Crystal  Space group  Method  net magnetic moment μ [μ_B/atom]
AcCuNb2O7  Amm2  r2SCAN meta-GGA  0.00
KSrP  #216  r2SCAN meta-GGA  0.00